Computed values

Compound & Functional & Remark & Activation energy from the adsorbed reactant [eV] \\
\hline
reaction Ta(CH$_3$NCH$_2$)* → Ta* + CH$_3$NCH$_2$* on Al-terminated Al$_3$Ta(110) & r2SCAN+rVV10//rev-vdW-DF2 & the same calculation in rev-vdW-DF2 missed its lab check & 1.79 \\